Compound & Case & Method & Remark & Core-level Ti 2p3/2 binding energy (from the Fermi level, calibrated to one measured line) [eV] \\
\hline
clean (100)-oriented TiN surface & surface Ti atom (bonded to 5 N, and to O of the adsorbate; 0.2 Å above the adsorbate-free surface's top heavy atom) beside the adsorbed product of the step Ti(OiPr)4 → Ti(OiPr)3* + OiPr*, coverage 0.86 per nm² & PBEsol ΔSCF on r2SCAN+rVV10 geometries & its lab check passed, but had no case like this; not fully relaxed in its magnetic state; its calibration, in a metal, may not carry over; the product may have lower forms & 455.26 \\